First-principles data

Task: estimate the DFT-PBEsol result for CSi3(11-20) [P3m1] (slab thickness = 6.7 Å).
Answer: surface energy 0.79 J/m²

Task: estimate the RPBE result for lithium gallium telluride(11-20) [R3m] (slab thickness = 4.3 Å) (remark: doubtful: it includes the strain energy of another functional's geometry).
Answer: surface energy 0.07 J/m²

Q: What does PET-OMat-S (machine-learned potential) give for wurtzite gallium phosphide(10-10) (slab thickness = 16.8 Å)?
A: The surface energy is 0.65 J/m².
In the lab, GaP (F-43m) shows a surface energy of 0.94 J/m² ((110) face, fracture energy, fracture experiments).

Task: estimate the DFT (LDA) result for the (001) surface of Fe2Ni3 [Immm] (19.0 Å film) (remark: doubtful: it includes the strain energy of another functional's geometry).
Answer: surface energy 3.23 J/m²